DFT results

Ti4N4SO (Cm, no. 8) by r²SCANh (remark: doubtful: it includes the strain energy of another functional's geometry) => mixing enthalpy with respect to Cmc21 Ti2N2O and Cmc21 Ti2N2S 1.118 meV/atom